Simulation summary

According to r²SCAN, the (221) face of Nb11W5 in Pm-3m has an E_surf of 2.83 J/m². At the r²SCAN level, the (102) surface of Cu2MgSnTe4 in I-4 (remark: may be polar) shows an E_surf of 0.41 J/m². At the r²SCAN level, the (100) surface of Bi2(SeO3)2(SeO4) in C2/c shows an E_surf of 0.38 J/m². At the r²SCAN level, the (010) face of K2GeAs2 in Ibam shows an E_surf of 0.20 J/m².